Computed values

We ran rev-vdW-DF2 on Al(CH3CH(CH2)CH3)2(acac) adsorbed on Al/Cu-terminated θ-CuAl2(101) (acac: acetylacetonate) and found that its zero-point energy change on adsorption is -0.02 eV, its net Bader charge on the adsorbate is -1.41 e, its work function change on adsorption (one adsorbate per 1.88 nm²) is -0.23 eV and its highest harmonic wavenumber of the adsorbate is 3053 cm-1. We ran r2SCAN+rVV10 on rock salt AlN with C on 4.17% of the anion sites and O on 4.17% of the anion sites (stress-free, Al48C2N44O2 cell) and found that its volume per cation site is 16.54 Å³. We ran HSE06 on r2SCAN geometries on an O atom (bonded to 1 In and 2 Ga; 3.11 Å from the defect) at an O vacancy holding two H (charge +2; as one H on metal and a hydroxyl; the missing O was bonded to 2 Ga; nearest metals Ga at 1.8 Å, Ga at 2.0 Å, Ga at 2.7 Å, In at 3.3 Å and In at 3.5 Å) in amorphous In-Ga-O with In:Ga = 1:2 (remark: such values missed their lab check; a learned potential made the glass) and found that its quadrupole coupling C_Q of ¹⁷O is 5.51 MHz. When SiHMe3 adsorbed on fluorinated rutile TiO2(110), with 5.2 terminal F and 5.2 bridging F per nm² (coverage 0.87 per nm², reacted: split into SiC2H6F2 (with F2 from the surface, unbound) and CH4 (unbound), 1 Si-H and 1 Si-C bonds opened and 1 C-H bond formed) is calculated with r2SCAN+rVV10 (remark: not checked against measurements; electrons probably enter the slab's conduction band, so it's sensitive to the cell and method; depends on the slab's thickness; the surface is metastable, as it has a lower form; other products may be lower), the reactive adsorption energy from the gas (negative if exothermic) is -3.32 eV. When Re solute atom in the [001]-tilt Σ5 (210) symmetric grain boundary of bcc W (one solute atom per 0.90 nm²) is calculated with DFT (PBEsol) (remark: only its sign in r2SCAN was checked against measurements), the Rice-Wang change in the work of separation per solute atom (negative if embrittling) (solute left where the cleavage finds it) is 0.20 eV. When the reaction Ir(MeCp)(cod)* → Ir(cyclo[CCH2CH2CHCHCH2CH2CH])(MeCp)* + H* on Ir(111) precovered with 5.0 O per nm² (1.61 nm² cell, cod: 1,5-cyclooctadiene) is calculated with r2SCAN+rVV10//rev-vdW-DF2 (remark: the same calculation in rev-vdW-DF2 missed its lab check on clean surfaces' barriers; the clean surface's cell may differ in width; the clean surface's value is doubtful), the energy of the transition state less that on the clean surface, both relative to the gas is 0.48 eV. We ran ωB97M-V with measured sublimation enthalpies and rev-vdW-DF2's formation energy of the solid on the reaction 7/3 Ti(C6H6)2(g) + 7 SiH2Cl2(g) → TiSi2(s) + 4/3 TiCl3(g) + 7/3 C6H6(g) + 5 SiCl2(g) + 7 C2H2(g) + 7 H2(g) (remark: this method missed its lab check) and found that its reaction enthalpy at 298 K is 18.78 eV. When isolated Al(ads) at step B (triangular microfacet) of Pd(111) is calculated with transition-state theory on RPBE with PBEsol's prefactor (remark: the same calculation in r2SCAN+rVV10 missed its lab check on barriers; the adatom is metastable, as it's lower once it enters or rearranges the surface; the slab's magnetism may be an artefact), the rate per path of descending the step by a hop (25 °C) is 2000 s⁻¹, the rate per path of descending the step by a hop (100 °C) is 150000 s⁻¹, the rate per path of descending the step by a hop (250 °C) is 2.1e+07 s⁻¹ and the rate per path of descending the step by a hop (400 °C) is 3.3e+08 s⁻¹. We ran hybrid DFT (HSE06) on Ga on Al's site next to Mg on Al's site in theta-Al2O3 (C2/m) (charge 0, spin 1/2, on the Al site with 4 O at a mean 1.77 Å and the Al site with 6 O at a mean 1.93 Å, about C1 symmetry, nucleus: Al with 6 O at 1.87 to 1.97 Å, 1.97 Å from the atom with the most spin) (remark: HSE06, which gave the structure, may spread the hole too far; the isotropic part lacks core polarization) and found that its isotropic ²⁷Al hyperfine coupling a is -15.1 MHz and its axial ²⁷Al hyperfine coupling b (A∥ = a + 2b) is 1.04 MHz. We ran PBE0-D3(BJ)//ωB97X-D3(BJ) on the gas-phase dissociation Ti(vinyl)(NMe2)3 → Ti(NMe2)3 + C2H3 (remark: not checked against measurements) and found that its bond dissociation energy at 0 K is 3.07 eV. When F⁻ attack on Si(SiH3)3–H (molecular model of silicon) in water with rupture of the Si–H bond (1 further explicit water, etchant at 1 mol/L, associative path) is calculated with LC-ωPBE-D3(BJ)/SMD//B3LYP-D4 (remark: this method missed its lab check; the change with temperature is unreliable; with so few waters the barrier may be far off), the log10 of the Eyring rate per bond in s⁻¹ (80 °C, 1 mol/L of etchant) is -0.4. When the reaction Al(CH3)3* → Al(CH3)2* + CH3* on Al-terminated γ-TiAl(110) precovered with 17.5 F per nm² (1.37 nm² cell) is calculated with rev-vdW-DF2 (remark: this method missed its lab check on clean surfaces' barriers; the layer has a lower arrangement that the search missed; the barrier may be too high, as the path starts above the reactants' lowest state; the surface itself rearranges; the search may have missed a lower arrangement of the layer; may include a further rebuilding of the surface; it binds differently on the clean surface), the energy of the transition state less that on the clean surface, both relative to the gas is 0.76 eV. When gaseous SiHCl(N(CH3)2)2 is calculated with ωB97X-D3(BJ), the dipole moment is 2.28 D. When the hydrogen interstitial (H_i) in the vicinity of the SiO2–4H-SiC(11-20) interface (0.1 Å into the amorphous SiO2 from interface 1, bonded to 1 C at charge +1, bonded to 2 Si at charge -1) is calculated with hybrid DFT (HSE06) (remark: one site in one model; this method missed its lab check; includes rebonding), the vertical level above valence band of 4H-SiC (charge 0 to +1) is -0.06 eV, the relaxation energy after the vertical transition (charge 0 to +1) is 2.07 eV and the mass-weighted displacement ΔQ between the charge states (+1/0) is 6.7 amu^½ Å. We ran hybrid DFT (HSE06) on Nb on Zr's site next to interstitial O in monoclinic ZrO2 (P21/c) (in its lowest form at each charge) (remark: the supercell may bias an open shell's anisotropy; not checked against measurements) and found that its slope of the formation energy with tensile biaxial strain in the (001) plane (charge -2, Fermi level at the valence band top) is 13 meV/% and its slope of the formation energy with tensile strain under uniaxial stress along [100] (charge -2, Fermi level at the valence band top) is 23 meV/%. When Cu at the coincidence interface of Mo(110) with Si-terminated 3C-SiC(111) (one solute atom per 0.84 nm², matched at 6:5 surface cells, rotated by 19.5°, SiC strained by 2.3% and 0.2%) is calculated with DFT (PBEsol) (remark: the same calculation in r2SCAN missed its lab check; an idealized interface, with no sites tried inside the SiC), the Rice-Wang change in the work of separation per solute atom (negative if embrittling) (solute on the Mo fracture surface) is -0.77 eV. When an additional iridium atom in the amorphous MgSiO3 matrix (charge +1, Fermi level at mid-gap, mean over cells' lowest sites) is calculated with HSE06 on r2SCAN geometries (remark: not checked against measurements; a learned potential made the glass; the glass settled further in some cells), the solution energy (against a free Ir atom) is -2.65 eV. When hydrogen in an interstitial position next to nitrogen incorporated on the oxygen sublattice in cuprite (red copper oxide) (charge 0, Cs symmetry, local vibrational mode: the highest of 5, mainly a stretch of N-H) is calculated with HSE06 at r2SCAN's lattice (remark: the structure may be metastable in r2SCAN), the harmonic wavenumber is 3109 cm-1. We ran ωB97M-V/SMD//B3LYP-D4 on the aqueous cleavage of the Si-Si bond of SiH2(OH)-SiH3 (a cluster model of silicon) by water (helped by NH3) (3 further explicit waters, etchant at 1 mol/L, associative path) (remark: this method missed its lab check) and found that its electronic energy of the reactant complex relative to the separated reactants is -40.4 kJ/mol, its electronic energy of the first transition state relative to the separated reactants (Si-O forms and H transfer) is -5.7 kJ/mol, its electronic energy of the first intermediate relative to the separated reactants (adduct) is -19.9 kJ/mol, its electronic energy of the second transition state relative to the separated reactants (Si-Si breaks) is -7.7 kJ/mol, its electronic energy of the second intermediate relative to the separated reactants (with the bond broken and a new group on the center) is -34.8 kJ/mol and its electronic energy of the third transition state relative to the separated reactants (H transfer) is -25.0 kJ/mol. When 2H-MoSe2 (P63/mmc) substitutionally doped with iodine to 3.2×10²⁰ cm⁻³ (1% of the selenium sites) (bulk layered crystal, periodic array of neutral dopants, at the undoped r2SCAN+rVV10 lattice, site symmetry 3m) is calculated with r2SCAN+rVV10 (remark: not checked against measurements), the mean nearest-neighbor distance of I is 2.748 Å, the displacement of I from the lattice site is 0.27 Å and the mean nearest-neighbor distance of the replaced atom in the undoped host is 2.530 Å. When the reaction Mo(CH3NCH2)(N(CH3)2)3* → Mo(N(CH3)2)3* + CH3NCH2* on Si-terminated Mo5Si3(110) is calculated with rev-vdW-DF2 (remark: this method missed its lab check; further bonds break past the saddle), the activation barrier from the adsorbed reactant is 1.13 eV. We ran DFT (r2SCAN) on a Zn atom (bonded to 4 O and 1 H; to 4 O without the defect; 1.74 Å from the defect) at an O vacancy holding one H (charge -1; as H on metal; the missing O was bonded to 1 In and 2 Zn; nearest metals Zn at 1.7 Å, Zn at 1.9 Å, In at 2.1 Å, Zn at 3.3 Å and Zn at 3.5 Å) in amorphous In-Zn-O with In:Zn = 1:1 (remark: such values missed their lab check; a learned potential made the glass; it may ionize in a larger cell; metals trap two of the electrons, and in HSE06 such forms are almost never as stable as charge +1) and found that its quadrupole coupling C_Q of ⁶⁷Zn is -23.1 MHz and its field-gradient asymmetry η is 0.57. When the elementary step Al(CH3)2Cl2* + TiCl3* → Ti(CH3)Cl3* + Al(CH3)Cl2* on Al-terminated Al3Ti(110) is calculated with harmonic transition-state theory on r2SCAN+rVV10//rev-vdW-DF2 (remark: the same calculation in rev-vdW-DF2 missed its lab check on barriers; may include the slab's own magnetism; the barrier may be too low, as DFT didn't follow the whole path; only an estimate, as no saddle converged), the log10 of the forward rate constant in s⁻¹ (200 °C, per site at unit coverages) is 3.4, the log10 of the forward rate constant in s⁻¹ (300 °C, per site at unit coverages) is 4.8 and the log10 of the forward rate constant in s⁻¹ (400 °C, per site at unit coverages) is 5.7. We ran LAK on r2SCAN geometries on InAs (F-43m) with Ca replacing 3.12% of the In atoms (5.6×10²⁰ cm⁻³) (periodic array of neutral dopants, at the undoped r2SCAN+rVV10 lattice, no spin-orbit coupling) (remark: the same calculation in HSE06 missed its lab check) and found that its calculated change in the band gap on doping (between the host-like band edges) is 0.086 eV. We ran DFT-LDA on perovskite SrZrO3 with 1 Y_Zr and 1 Ta_Zr substitutions in 8 formula units (lowest arrangement found, stress-free, space group P-1, pseudocubic axes a ≤ b ≤ c) (remark: the same calculation in r2SCAN+rVV10 missed its lab check) and found that its soft-mode frequency along a is 116 cm-1, its soft-mode frequency along b is 95 cm-1, its soft-mode frequency along c is 154 cm-1, its soft-mode share of the ionic permittivity along a is 0.17, its soft-mode share of the ionic permittivity along b is 0.11 and its soft-mode share of the ionic permittivity along c is 0.14. We ran r2SCAN with semicore states on a Zn atom (bonded to 4 O at 1.94 to 2.04 Å) in amorphous In-Zn-O with In:Zn = 5:1 (defect-free, quenched sample 5) (remark: such values missed their lab check; a learned potential made the glass; the sign means little, as η is near 1) and found that its quadrupole coupling C_Q of ⁶⁷Zn is -15.6 MHz. We ran ωB97M-V/SMD//B3LYP-D4 on the aqueous cleavage of the Ge-O bond of GeF3-OSi(OH)3 (a cluster model of a silicate of Ge) by HF2⁻ (3 further explicit waters, etchant at 1 mol/L, associative path) (remark: this method missed its lab check) and found that its electronic energy of the product complex relative to the separated reactants is -184.7 kJ/mol. We ran DFT (r2SCAN) on (V_O + N) near the interface of amorphous SiO2 with overlying monoclinic HfO2(001) (2.5 Å into the monoclinic HfO2 from interface 1) (remark: one site in one model; includes a wider rearrangement of the stack; not checked against measurements) and found that its binding energy (positive if bound) relative to a free N atom (Fermi level at the VBM of monoclinic HfO2) is 2.67 eV. When one Se atom on suspended monolayer hexagonal BN with a tetravacancy of one B and its three bonded neighbours is calculated with r2SCAN+rVV10 (remark: r2SCAN+rVV10 missed the one such barrier measured; bonds of the sheet break open; only between two bound sites, not for getting free; leaving the opening costs more), the barrier to pass through the sheet from where it lands is 1.02 eV. We ran r2SCAN with semicore states on a Ga atom (bonded to 4 O at 1.85 to 1.89 Å) in am-Ga2O3 (defect-free, quenched sample 6) (remark: such values missed their lab check; a learned potential made the glass) and found that its quadrupole coupling C_Q of ⁷¹Ga is 20.0 MHz. We ran detailed balance with unit sticking on rev-vdW-DF2 on Al(N(CH3)2)2Cp adsorbed on Al/Cu-terminated η2-CuAl(001) (axes b < c < a) (remark: this method missed its lab check on binding energies; an adsorbate's ring lies on the surface, and has nearly left its metal) and found that its log10 of the desorption rate constant in s⁻¹ (200 °C) is -11.7, its log10 of the desorption rate constant in s⁻¹ (300 °C) is -5.8 and its log10 of the desorption rate constant in s⁻¹ (400 °C) is -1.7. We ran DFT (PBEsol) on the band of the C-H stretch of CH bonded to two C and O (one mode per cell) at the reacting site after the step O-HfCl3* + iPrOH → O-HfCl2(OiPr)* + HCl (earlier: HfCl4 binds at O-H and loses Cl as HCl) on Q³ α-cristobalite SiO2(101) surface (4.9 SiOH nm⁻²) (1.6 nm² cell) (remark: not checked against measurements; another conformer than in r2SCAN+rVV10; the product may have lower forms; rough, from few k-points) and found that its infrared intensity (per cell, summed over both in-plane directions) is 6.3 km/mol.